* Nb2Ti3C5 (space group C2/m), (100) surface, 13.3 Å film: v2-sregTM density of states within about 0.2 eV of the Fermi level 0.319 states/eV per atom
* CuO₃Si (space group No. 51), arsenic-for-copper substitution, 1 in 6: r²SCAN+rVV10 (remark: not the ground state) net spin moment of the cell 4 μB, largest spin moment on one atom 0.697 μB
* PtPd3 (space group P-6m2): SevenNet-0 (machine-learned potential) formation energy -0.02 eV per atom
* AuCu₅(100) (space group No. 65), 3.7 Å film: r²SCAN (remark: doubtful) work function 4.80 eV
* B₂CdO₁₄P₂Zn₅ (space group No. 1): SevenNet-l3i5 (machine-learned potential) volume 11.8 Å³ per atom
* C₂HfN₂TiZr₂ (space group No. 12): HISS (remark: doubtful: it includes the strain energy of another functional's geometry) energy of mixing from HfTi3C2N2 and HfZr3C2N2 in the R-3m structure 47.70 meV/atom
* Al₂CuRu₃(10-10) (space group No. 164), 7.3 Å film: BEEF-vdW work function 4.88 eV
* CoCu₄In₆Ir (space group No. 12): vdW-DF density of states within about 0.4 eV of the Fermi level 0.373 states/eV per atom
* AuCaScSe₃ (space group No. 11), silver-for-calcium substitution, 1 in 4: GGA-PBEsol substitution energy 4.28 eV
* SrAsP2 (space group Cm): GGA-PBEsol formation energy -0.64 eV per atom
* rutile MgF2 (space group P42/mnm), (100) surface, 13.9 Å film: PET-MAD-S 1.6 (machine-learned potential) surface energy 0.88 J/m²
* AlGa₂Mn₃(100) (space group No. 65), 3.8 Å film: HSE calculated band gap 0.00 eV